compound & space group & case & functional & remark & E_form [eV per atom] \\
\hline
InGaSSe & - & sheet & PBEsol+D3 & - & -0.50 \\
ordered InI0.5Br0.5 & C2/m & superlattice period 2 + 2 & PET-OMat-S+D3(BJ) (machine-learned potential) & - & -0.78 \\
ordered Mg0.5Cd0.5GeAs2 & I-4 & superlattice period 1 + 1 & revPBE & doubtful: it includes the strain energy of another functional's geometry & -0.18 \\
Sb2FeGaO6 & R3 & - & r²SCAN & not the ground state; doubtful: it includes the strain energy of another functional's geometry & -1.57 \\
ordered CuIn0.5Ga0.5O2 & P-6m2 & superlattice period 2 + 2 & PBE & - & -1.19 \\
ordered Al0.25In0.25Ga0.5Sb0.25As0.75 & R3m & superlattice period 1 + 1 & SevenNet-0+D3(BJ) (machine-learned potential) & - & -0.22 \\
ordered Zn0.5Cd0.5CO3 & R32 & superlattice period 2 + 2 & SevenNet-l3i5+D3(BJ) (machine-learned potential) & - & -1.42 \\
Ti2MoWSe2S2 & P3m1 & 2 + 2 superlattice & PBEsol & - & -0.74 \\
ZnInPS & R3m & - & SevenNet-l3i5 (machine-learned potential) & - & -0.46 \\
ordered Hf0.5Zr0.5Ge0.5Si0.5S & Pmm2 & superlattice period 1 + 1 & r²SCAN & doubtful: it includes the strain energy of another functional's geometry & -1.29 \\
ScAlN2 & P3m1 & - & PBEsol & - & -1.55 \\
HfZrV2Re2 & Pmma & 2 + 2 superlattice & BLYP & - & -0.42 \\
YScIn & P3m1 & superlattice period 2 + 2 & AM05 & doubtful: it includes the strain energy of another functional's geometry & -0.39 \\
ordered AgAl0.5In0.5Te2 & I-4 & superlattice period 1 + 1 & PBEsol & doubtful: it includes the strain energy of another functional's geometry & -0.24 \\
InGaAl4P2As4 & Pmm2 & 2 + 2 superlattice & PBE & - & -0.44 \\
LiAlS2 & P3m1 & - & PBE & - & -1.14 \\
ZrTaGe2Si2 & C2 & superlattice period 1 + 1 & RPBE & doubtful: it includes the strain energy of another functional's geometry & -0.37 \\
ordered Sn0.5Ge0.5S0.75SeTe0.25 & P3m1 & superlattice period 4 + 4 & LDA & doubtful: it includes the strain energy of another functional's geometry & -0.24 \\
ordered Hf0.25Ti0.25Zr0.5N & Cm & superlattice period 1 + 1 & PBE & - & -1.68 \\
AlInMnNi & P4/mmm & superlattice period 4 + 4 & PBE & - & -0.19 \\
AlCdC2Ni6 & P4/mmm & superlattice period 2 + 2 & optB88-vdW & doubtful: it includes the strain energy of another functional's geometry & -0.12 \\
ordered Si0.5Ge0.5C3 & P-4m2 & superlattice period 1 + 1 & PBE & - & 0.62 \\
TiWAlC & P63mc & - & r²SCAN & - & -0.53 \\
Sb2SSeTe & - & sheet & PET-OMAD-S+D3(BJ) (machine-learned potential) & - & -0.12 \\
Mg2ZnCdHg2Te6 & Pmn21 & superlattice period 2 + 2 & PET-OMAD-S (machine-learned potential) & - & -0.44 \\
TiVCo4Sn2 & P4/nmm & superlattice period 2 + 2 & PBEsol & doubtful & -0.27 \\
ordered Al0.5In0.5B2P2As & P-4m2 & superlattice period 1 + 1 & PBEsol & - & -0.07 \\
BaAgAs & P63/mmc & - & PBEsol & - & -0.81 \\
Ti2MoWCN & Pmm2 & 2 + 2 superlattice & AM05 & doubtful: it includes the strain energy of another functional's geometry & -0.63 \\
Pb2Sn2S2TeSe & Pm & 2 + 2 superlattice & PET-MAD-S 1.6 (machine-learned potential) & - & -0.50 \\
HfWO4 & P21 & - & r²SCAN & doubtful: it includes the strain energy of another functional's geometry & -2.78 \\
ordered GeS0.5Te0.25Se0.25 & Pm & superlattice period 3 + 3 & r²SCAN & doubtful: it includes the strain energy of another functional's geometry & -0.14 \\